Simulation summary

optB86b-vdW predicts that a bilayer of α-In2Se3 (fourfold side up) on α-In2Se3 (fourfold side down) in AbBcA BaCcB stacking (at -2% biaxial strain, sites lettered from the bottom, anions in capitals) (remark: not checked against measurements; a layer's own planes slip at some shifts, so it may keep its form only by symmetry; sensitive to the choice of valence shells) has an interlayer spacing between the facing atomic planes of 2.986 Å.
rev-vdW-DF2 predicts that bilayer 3R-MoS$_2$ with stacking sequence AbA-BcB from bottom to top (at +2% biaxial strain, sites lettered from the bottom, anions in capitals) (remark: not checked against measurements; sensitive to the choice of valence shells) has an interlayer spacing between the facing atomic planes of 2.988 Å.
r²SCAN+rVV10 gives the AbC/AcB structure of antiparallel (AP) bilayer PtS$_2$ (at +2% biaxial strain, sites lettered from the bottom, anions in capitals) (remark: not checked against measurements) an interlayer spacing between the facing atomic planes of 2.857 Å, an electrostatic potential step (vacuum above minus below) of 100.3 mV, an interlayer shear mode of rigid layers of 19.8 cm-1, an interlayer breathing mode of rigid layers of 30.5 cm-1, a mean electrostatic potential at the upper layer's atoms minus the lower's of 94.0 mV and an electron transfer from the lower layer to the upper of -3.61 ×10¹² cm⁻².
rev-vdW-DF2 predicts that a parallel bilayer of H-MoTe2 in AbA BcB stacking (at +1% biaxial strain, sites lettered from the bottom, anions in capitals) (remark: not checked against measurements; sensitive to the choice of valence shells) has an interlayer spacing between the facing atomic planes of 3.411 Å.